First-principles data

## Co5Ga (Cmmm)
PBEsol results
mean atomic volume: 10.8 Å^3/atom

## hafnium titanium niobium nitride HfTiNbN3 (I4mm)
PBEsol results
remark: doubtful: it relaxed to a cell whose proportions differ from the given one's by over 8%
mean atomic volume: 10.5 Å^3/atom